First-principles data

rearranged form of bare monoclinic HfO2(001), one impact of a neutral 25 eV Ar atom, incident along the normal, aimed at a point 0.1 Å from the highest Hf atom, on a line that passes 1.72 Å from O at the top and 0.10 Å from Hf 0.9 Å below the top, slab at 0 K, depths below the host's highest atom, negative above it
functional: r2SCAN molecular dynamics
remark: one trajectory, not a mean
projectile's kinetic energy 1.2 fs into the simulation: 25.02 eV
projectile's kinetic energy 7.1 fs into the simulation: 25.04 eV
projectile's kinetic energy 13 fs into the simulation: 24.93 eV
projectile's kinetic energy 18.9 fs into the simulation: 23.85 eV
projectile's kinetic energy 26.2 fs into the simulation: 12.92 eV
projectile's kinetic energy 30.2 fs into the simulation: 1.67 eV